| Compound | Space group | System | Theory | Result |
|---|---|---|---|---|
| rhombohedral ordered InTa0.5Nb0.5O3 | R3 | - | r²SCAN with independent particles and HSE06's gap, at long wavelengths | IPA birefringence Δn(0) in the static limit 0.040; independent-particle refractive index in the long-wavelength limit 2.18 |
| orthorhombic Ag2Mg4ScAlS8 | Cmmm | - | r2SCAN | compression modulus 83 GPa |
| Ag2InAlO4 | P-3m1 | - | AMSET without the carriers' screening of phonons (r²SCAN's bands fitted to HSE06's, with spin-orbit coupling) | polar optical phonon (POP) fraction of intrinsic hole scattering at 600 K 69 %; ratio of the maximum p-type power factor along the best axis to the worst-axis power factor at the same carrier concentration (AMSET, 600 K) 2.6; peak thermoelectric power factor (PF) for holes along the most favorable axis calculated with AMSET at 600 K 21.3 μW/(cm K²); p-type conductivity at p = 10¹⁹ cm⁻³ and 600 K (AMSET) 4 S/cm; AMSET-calculated mobility at 600 K for a hole concentration of 10¹⁹ cm⁻³ 3 cm2/V·s |
| monoclinic MgTe9 | C2 | temperature: 300 | Boltzmann equation in r²SCAN+rVV10 | mean κ_lat at room temperature obtained by solving the phonon Boltzmann equation with r2SCAN force constants 0.70 W/m-K; worst-direction phonon thermal conductivity k_ph at room temperature (Boltzmann transport, r2SCAN) 0.65 W/m-K; κ_ph anisotropy ratio (max/min, 300 K, r2SCAN-BTE) 1.14; r2SCAN Boltzmann-equation mean phonon linewidth relative to frequency at room temperature 2.67 %; fractional contribution of intermode tunnelling to κ_ph at room temperature from the phonon Boltzmann equation in r2SCAN 12.10 % |